First-principles data

Task: estimate the r²SCAN+rVV10 result for the band of the symmetric C-H stretch of CH3 bonded to N (the lower in wavenumber of 2 such; 2 modes per cell) at the reacting site after the step Ge-H* + Hf(NEtMe)4 → Ge-Hf(NEtMe)3* + HNEtMe on H/Ge(100)-(2×1) at 1 ML coverage (one H on each dimerized Ge) (lateral cell size 1.3 nm²) (remark: the product may have lower forms).
Answer: mean length of the bonds involved in the stretch 1.105 angstrom and Cartesian harmonic force constant k coupling the two atoms along their bond 26.7 eV/Å²

Q: What does PBEsol + defect scattering theory give for Zr on Si's site in MoSi2 (I4/mmm) (remark: not checked against measurements; only the initial slope, as a whole at.% may add far less)?
A: The orientationally averaged specific residual resistivity (dilute limit) is 20.3 μΩ cm per at.%.

Task: estimate the LDA result for Gd-substituted polar orthorhombic Hf₀.₅Zr₀.₅O₂ with Gd on 12.5% of cation sites and 3.12% of the O sites vacant to compensate it (film orientation (111), biaxial strain -2%, alloy model: one Hf₁₄Zr₁₄Gd₄O₆₂ SQS, domain state: single, tensor axes: 1 = long axis, 3 = P direction from the fluorite reference) (remark: not checked against measurements).
Answer: e33 -1.35 C/m2, e31 -0.10 C/m2, e32 -1.17 C/m2, e15 0.19 C/m2 and e24 0.79 C/m2

Task: estimate the rev-vdW-DF2 result for Ta(CH₃O)₃N* + H* → Ta(CH₃O)₂N* + CH₃OH* on the N-terminated ε-TaN(101̄1) surface (remark: this method missed its lab check; the saddle is only one stage's, and another may be higher; DFT didn't follow the whole path).
Answer: activation barrier from reactants adsorbed at infinite separation 2.11 eV

Q: What does HSE06 + one-dimensional multiphonon theory give for rhodium substituting for silicon in zinc blende SiGe (ordered alloy, total magnetic moment 0 μB for q = +1 and 1 μB for q = 0) (remark: the same atoms are lower as another defect; from an extrapolated curve; other routes probably dominate; such values missed their lab check badly, and real capture can be far faster)?
A: The σ_n(T = 300 K) for direct multiphonon capture of an electron at a defect of charge +1 is 4.2e-21 cm², the σ_n(T = 150 K) for direct multiphonon capture of an electron at a defect of charge +1 is 1.5e-24 cm², the σ_n(T = 450 K) for direct multiphonon capture of an electron at a defect of charge +1 is 1.9e-19 cm², the C_n (300 K, direct multiphonon capture, defect charge q = +1 before capture) is 8.5e-14 cm³/s, the local Arrhenius activation energy of the electron-capture cross-section σ_n at about 300 K, trap charge +1 before capture is 0.27 eV and the direct multiphonon hole capture cross-section at 300 K, charge state 0 is 1.9e-17 cm².

Task: estimate the ωB97M-V//ωB97X-D3(BJ) result for gaseous SbCl2(NCO) (name: dichloro(isocyanato)antimony).
Answer: Cl 3p character of the orbital vacated on vertical ionization 50 %, Sb 5p character of the orbital vacated on vertical ionization 24 %, Sb 5s character of the orbital vacated on vertical ionization 19 % and r_rms (ionized orbital, vertical ionization) 2.1 angstrom

Q: What does r2SCAN give for an O atom (bonded to 2 In, 1 Ga and 1 Zn; to 3 In and 1 Ga without the defect; 3.68 Å from the defect) at an O vacancy holding two H (charge +2; as one H on metal and a hydroxyl; the missing O was bonded to 3 In and 1 Zn; nearest metals In at 2.1 Å, In at 2.1 Å, In at 2.6 Å, Zn at 2.7 Å and In at 3.6 Å) in a-InGaZnO (In:Ga:Zn = 5:1:3) (remark: such values missed their lab check; a learned potential made the glass; includes a lasting rearrangement of the glass)?
A: The oxygen-17 quadrupolar coupling C_Q is 3.47 MHz and the quadrupolar asymmetry parameter η_Q is 0.34.

Task: estimate the ωB97M-V/SMD//B3LYP-D4 result for the aqueous reaction HOOCCOOH + Sn(OH)3(OGa(OH)2(H2O)) → Ga(OH)2(OC(O)(C(O)(OH)))(H2O) + Sn(OH)4 (undissociated molecules at 1 mol/L in pure water, no explicit solvent) (remark: checked against only a few measurements).
Answer: free energy of reaction ΔG_r (T = 25 °C) -25.9 kJ/mol and ΔE_rxn (electronic) -14.3 kJ/mol

Task: estimate the binary-encounter-Bethe (BEB) theory on Hartree-Fock orbitals with an ωB97M-V threshold result for gaseous IF3 (name: iodine trifluoride) (remark: not checked against measurements).
Answer: rate coefficient for ionization by electron impact (Maxwell–Boltzmann distribution, k_BT_e = 2 eV) 5.6e-17 m³/s, rate coefficient for ionization by electron impact (Maxwell–Boltzmann distribution, k_BT_e = 3 eV) 5.6e-16 m³/s, rate coefficient for ionization by electron impact (Maxwell–Boltzmann distribution, k_BT_e = 5 eV) 4.6e-15 m³/s and rate coefficient for ionization by electron impact (Maxwell–Boltzmann distribution, k_BT_e = 10 eV) 3.1e-14 m³/s

Task: estimate the LDA result for wurtzite-type ZnO with cadmium substituted on 25% of the cation sites ((0001) film, +1% epitaxial strain, one Zn₃₆Cd₁₂O₄₈ SQS supercell, single-domain state) (remark: the same calculation in r2SCAN+rVV10 missed its lab check; the gap is narrow, which makes responses unsure).
Answer: d33,f along the film normal 8.77 pm/V

Task: estimate the DD-r²SCAN result for the tungsten interstitial in 4H-SiC (overall spin moment 0 μB when the defect charge is +2, 1 μB when it is +1).
Answer: total mass-weighted distortion ΔQ (+2/+1) 2.45 amu^½ Å and maximum atomic displacement between charge states +2 and +1 0.29 angstrom

Q: What does ωB97X-D3(BJ) give for gaseous TaF(NH2)⁺ (triplet, cation of: amidofluorotantalum) (remark: a ground state's spin is unsure)?
A: The q_Hirshfeld(Ta) is 1.06 e, the q_Hirshfeld(F) is -0.14 e, the Hirshfeld partial charge on the amido ligand is 0.09 e, the Hirshfeld N_α − N_β for the Ta atom is 1.95, the Hirshfeld N_α − N_β for the F atom is 0.03 and the Hirshfeld spin population of the amido group is 0.03.